compound & space group & system & theory & remark & result \\
\hline
Ru & P6$_3$/mmc & pair of Mn atoms, each substituting for Ru,, 96-site supercell, 4.25 Å apart, on lattice sites 4.27 Å apart, sharing 3 host neighbours, parallel moments & DFT (r2SCAN) & the functionals find different magnetic states; this functional magnetizes the host in some of these cells, perhaps spuriously & magnetic moment of Mn 3.16 μB \\
Mo & Im$\bar{3}$m & Mn_Mo-H_i pair, 108-site supercell, 1.75 Å apart, sharing 2 host neighbours, H beside 3 Mo & DFT (r2SCAN) & the functionals find different magnetic states; this functional magnetizes the host in some of these cells, perhaps spuriously & magnetic moment of Mn 3.38 μB; magnetic moment of H 0.01 μB \\